DFT results

- monoclinic FeCaTlCl₅ (C2/c, No. 15): r²SCAN+U+rVV10 shifted to the HSE06 gap RI (long-wavelength limit) 1.77, ion-clamped dielectric constant 3.14, refractive index at 589 nm 1.81, long-wavelength birefringence 0.037, optical anisotropy Δn (589 nm) 0.040, V-number 32
- LiAgPdCl6 (P42nm): r²SCAN shifted to the HSE06 gap RI (long-wavelength limit) 3.03, ion-clamped dielectric constant 9.17, refractive index at 589 nm 2.30, long-wavelength birefringence 0.561, optical anisotropy Δn (589 nm) 0.530, direct optical absorption onset E_onset at 1 μm⁻¹ 1.14 eV
- trigonal trimagnesium diantimonide (Mg₃Sb₂) (P-3m1, No. 164): r²SCAN+rVV10 shifted to the HSE06 gap RI (long-wavelength limit) 3.40, ion-clamped dielectric constant 11.6, refractive index at 589 nm 4.40, long-wavelength birefringence 0.196, optical anisotropy Δn (589 nm) 0.712, direct optical absorption onset E_onset at 1 μm⁻¹ 1.93 eV
- tetragonal ScNaRb₂Br₆ (I4/m, No. 87): r²SCAN+rVV10 shifted to the HSE06 gap RI (long-wavelength limit) 1.78, ion-clamped dielectric constant 3.15, refractive index at 589 nm 1.82, long-wavelength birefringence 0.001, optical anisotropy Δn (589 nm) 0.000, V-number 26
- monoclinic U₂YNa₃Te₆ (C2/m, No. 12): r²SCAN+rVV10 shifted to the HSE06 gap RI (long-wavelength limit) 2.75, ion-clamped dielectric constant 7.57, refractive index at 589 nm 2.58, long-wavelength birefringence 0.453, optical anisotropy Δn (589 nm) 0.057, direct optical absorption onset E_onset at 1 μm⁻¹ 1.26 eV
- monoclinic Be₂MgSrF₈ (C2/m, No. 12): r²SCAN shifted to the HSE06 gap RI (long-wavelength limit) 1.37, ion-clamped dielectric constant 1.88, refractive index at 589 nm 1.38, long-wavelength birefringence 0.012, optical anisotropy Δn (589 nm) 0.013, V-number 130
- monoclinic Np₂AcRb₃S₆ (C2/m, No. 12): r²SCAN+rVV10 shifted to the HSE06 gap RI (long-wavelength limit) 2.24, ion-clamped dielectric constant 5.02, refractive index at 589 nm 2.62, long-wavelength birefringence 0.268, optical anisotropy Δn (589 nm) 0.679, direct optical absorption onset E_onset at 1 μm⁻¹ 1.97 eV
- rhombohedral AgCs₃S₂ (R-3c, No. 167): r²SCAN+rVV10 shifted to the HSE06 gap RI (long-wavelength limit) 1.92, ion-clamped dielectric constant 3.68, refractive index at 589 nm 2.00, long-wavelength birefringence 0.149, optical anisotropy Δn (589 nm) 0.182, V-number 15
- Ba2SrMoO6 (P21/c): r²SCAN shifted to the HSE06 gap RI (long-wavelength limit) 2.11, ion-clamped dielectric constant 4.46, refractive index at 589 nm 2.19, long-wavelength birefringence 0.012, optical anisotropy Δn (589 nm) 0.013, V-number 19
- Hg2NpO4 (P-1): r²SCAN+rVV10 shifted to the HSE06 gap RI (long-wavelength limit) 2.54, ion-clamped dielectric constant 6.47, refractive index at 589 nm 2.96, long-wavelength birefringence 0.605, optical anisotropy Δn (589 nm) 0.750, direct optical absorption onset E_onset at 1 μm⁻¹ 2.11 eV
- tetragonal SrBa₄Cl₁₀ (I4/m, No. 87): r²SCAN+rVV10 shifted to the HSE06 gap RI (long-wavelength limit) 1.70, ion-clamped dielectric constant 2.88, refractive index at 589 nm 1.72, long-wavelength birefringence 0.000, optical anisotropy Δn (589 nm) 0.000, V-number 48
- orthorhombic UZnCsSe₃ (Cmcm, No. 63): r²SCAN+rVV10 shifted to the HSE06 gap RI (long-wavelength limit) 2.44, ion-clamped dielectric constant 5.93, refractive index at 589 nm 2.42, long-wavelength birefringence 0.527, optical anisotropy Δn (589 nm) 0.535, direct optical absorption onset E_onset at 1 μm⁻¹ 1.37 eV
- C5H3Ag2N2O5V (P-1): r²SCAN+rVV10 shifted to the HSE06 gap RI (long-wavelength limit) 2.03, ion-clamped dielectric constant 4.13, refractive index at 589 nm 2.12, long-wavelength birefringence 0.321, optical anisotropy Δn (589 nm) 0.376, V-number 14
- Zn2PtBr8 (C2/m): r²SCAN+rVV10 shifted to the HSE06 gap RI (long-wavelength limit) 2.40, ion-clamped dielectric constant 5.77, refractive index at 589 nm 2.95, long-wavelength birefringence 0.264, optical anisotropy Δn (589 nm) 0.584, direct optical absorption onset E_onset at 1 μm⁻¹ 2.38 eV
- orthorhombic NbK₇As₄ (Pmn2₁, No. 31): r²SCAN+rVV10 shifted to the HSE06 gap RI (long-wavelength limit) 2.50, ion-clamped dielectric constant 6.26, refractive index at 589 nm 3.46, long-wavelength birefringence 0.046, optical anisotropy Δn (589 nm) 0.209, direct optical absorption onset E_onset at 1 μm⁻¹ 1.96 eV
- smithite (AgAsS₂) (C2/c, No. 15): r²SCAN shifted to the HSE06 gap RI (long-wavelength limit) 2.86, ion-clamped dielectric constant 8.20, refractive index at 589 nm 3.20, long-wavelength birefringence 0.186, optical anisotropy Δn (589 nm) 0.223, direct optical absorption onset E_onset at 1 μm⁻¹ 2.52 eV; vs measured: refractive index = 3.27 (smithite, at 589 nm, single value for biaxial crystal), size of the birefringence = 0.45 (smithite, at 589 nm)